Simulation summary

compound, system, method, remark, result
the aqueous cleavage of the Si-Sb bond of Si(OH)3-SbH2 (a cluster model of antimony-doped silicon) by water, "3 further explicit waters, in pure water, associative path", r2SCAN-D4/SMD//B3LYP-D4, this method missed its lab check; the change with temperature is unreliable, "log10 of the Eyring rate per bond in s⁻¹ (80 °C, in pure water) 3.1; log10 of the Eyring rate per bond in s⁻¹ (160 °C, in pure water) 3.5"
wet-etch scission of the Si-N bond in the silicon-rich nitride cluster Si(SiH3)3-NHSiH3 by H3PO4, "3 further explicit waters, etchant at 1 mol/L, direct path with no adduct", r2SCAN-D4/SMD//B3LYP-D4, "this method missed its lab check; the change with temperature is unreliable; rough, as its top isn't a saddle; ωB97M-V's Si-N barriers are far below those from measured etch rates", "log10 of the Eyring rate per bond in s⁻¹ (80 °C, 1 mol/L of etchant) 1.5; log10 of the Eyring rate per bond in s⁻¹ (160 °C, 1 mol/L of etchant) 1.8"
"HF2⁻-mediated Si-O bond rupture of Si(C(CH3)3)(OH)2-OSiH3 in aqueous solution, a cluster model of a low-dielectric-constant film or silane monolayer", "3 further explicit waters, etchant at 1 mol/L, associative path", PBE0-D3(BJ)/SMD//B3LYP-D4, this method missed its lab check; the change with temperature is unreliable, "log10 of the Eyring rate per bond in s⁻¹ (80 °C, 1 mol/L of etchant) -0.4"
hydrolysis of the Si–Ge bond in the SiGe cluster model SiF3-Ge(GeH3)3 by H2O in aqueous solution, "3 further explicit waters, in pure water, associative path", ωB97M-V/C-PCM//B3LYP-D4, this method missed its lab check; the change with temperature is unreliable; ωB97M-V's barriers for Ge and SiGe are far above those from measured etch rates, "log10 of the Eyring rate per bond in s⁻¹ (80 °C, in pure water) -1.6; log10 of the Eyring rate per bond in s⁻¹ (160 °C, in pure water) -0.6"